DFT results

Compound & System & Theory & Remark & Result \\
\hline
clean Ti(0001) & O atom (in CH3O; bonded to C, and to 3 Ti of the surface) of reacted MeOH (split into CH3O (on Ti) and H (on Ti)), coverage 0.84 per nm² & r2SCAN+rVV10 & other products may be lower & internuclear distance of the oxygen-carbon bond 1.44 Å; minimum O–Ti bond distance to the substrate 2.08 Å; distance from O to the farthest surface Ti atom bonded to it 2.10 Å; vertical distance above the highest heavy atom of the adsorbate-free surface 1.3 Å \\
hydroxylated α-Al2O3(0001), with 15.3 bridging OH per nm² & O atom (in C4FeO4; bonded to C; 3.8 Å above the adsorbate-free surface's top heavy atom; one of 2 alike) of the adsorbed product of the step Fe(CO)5 → Fe(CO)4* + CO, coverage 0.73 per nm² & r2SCAN+rVV10 & the product may have lower forms & internuclear distance of the oxygen-carbon bond 1.15 Å \\
distorted, bare (100) slab of cubic TaN & O atom (bonded to C; one of 2 alike) of intact adsorbed W(CO)6, coverage 0.65 per nm² & r2SCAN+rVV10 & the thin slab distorts; the surface is metastable, as it has a lower form; a lower magnetic state wasn't used & internuclear distance of the oxygen-carbon bond 1.15 Å; vertical distance above the highest heavy atom of the adsorbate-free surface 4.6 Å \\
clean 4H-SiC(11$\bar{2}$0) surface & O atom (bonded to C, and to Si of the surface) of intact adsorbed acetylacetone (enol), coverage 0.93 per nm² & r2SCAN+rVV10 & at best metastable, as a reacted form is lower & internuclear distance of the oxygen-carbon bond 1.41 Å; adsorbate–surface O–Si bond length 1.67 Å; vertical distance above the highest heavy atom of the adsorbate-free surface 1.1 Å \\